Calculated properties

SrCu3O4 [P4/mmm], neutral Cu vacancy (site 1 of 2), 32-atom cell, from the pure elements
functional: DFT-PBEsol
remark: doubtful
formation energy E_f: 1.3 eV